The (001) surface of Au5Ag6Ga (Immm) (11.9 Å film) was studied in r2SCAN, where its mean distance to the nearest neighbour equals 2.820 Å, its distance between the film's outermost nuclei equals 10.21 Å and its shortest distance between two atoms equals 2.676 Å. a (11-20)-oriented In5AsSb4 surface (#166) (8.4 Å thick) was studied in PBEsol, where its mean distance to the nearest neighbour equals 2.858 Å, its distance between the film's outermost nuclei equals 6.721 Å and its shortest distance between two atoms equals 2.709 Å. a (110)-oriented Mg5ZnGa4 surface (#123) (7.0 Å thick) was studied in r2SCAN, where its mean distance to the nearest neighbour equals 2.862 Å, its distance between the film's outermost nuclei equals 5.005 Å and its shortest distance between two atoms equals 2.790 Å. Within HSE06, a (110)-oriented YTaN2O surface (#26) (12.5 Å thick) is found to have a mean distance to the nearest neighbour of 2.009 Å, a distance between the film's outermost nuclei of 13.14 Å and a shortest distance between two atoms of 1.863 Å.